DFT results

Formula & Case & Method & Remark & Result \\
\hline
AlCl3(ads) on clean Ta(110) & coverage 0.81 per nm², reacted: split into Al (on Ta) and 3 × Cl (on Ta), 3 Al-Cl bonds opened & r2SCAN+rVV10 & this method missed its lab check & reactive adsorption energy (against half a free Al2Cl6 molecule) -4.38 eV \\
TMA precursor adsorbed on bare Co(0001) & coverage 1.19 per nm², reacted: split into AlCH3 (on Co) and 2 × CH3 (on Co), 2 Al-C bonds opened & r2SCAN+rVV10 & this method missed its lab check & reactive adsorption energy (against half a free Al2Me6 molecule) -1.83 eV \\
AlMe2Cl adsorbed on bare β-Si3N4(10-10) & coverage 0.76 per nm², reacted: split into AlCH3 (on N), CH3 (on Si) and Cl (on Si), 1 Al-C and 1 Al-Cl bonds opened & rev-vdW-DF2//r2SCAN+rVV10 & not checked against measurements & reactive adsorption energy (against half a free [AlMe2Cl]2 molecule) -6.37 eV \\
AlMe3 adsorbed on bare Si0.5Ge0.5(100), with buckled dimers (p(2×2)) & coverage 0.82 per nm², reacted: split into AlC2H6 (on Ge and Si) and CH3 (on Si), 1 Al-C bond opened & r2SCAN+rVV10 & this method missed its lab check; one random arrangement of the alloy & reactive adsorption energy (against half a free Al2Me6 molecule) -1.90 eV \\